DFT results

When KIn3Br4 [Cmmm] is calculated with DFT (PBEsol) (remark: doubtful), the m_e* is 0.28 mₑ.